NiErO3 perovskite [P2_1/c, No. 14]
functional: Boltzmann equation in r2SCAN+U
share of the lattice thermal conductivity that is tunnelling between modes in r2SCAN+U at 300 K: 7 %
ratio of the best direction's lattice thermal conductivity to the worst's at 300 K by the Boltzmann equation in r2SCAN+U: 1.15
mean width of the phonons, as a share of their frequency, in r2SCAN+U at 300 K: 1.7 %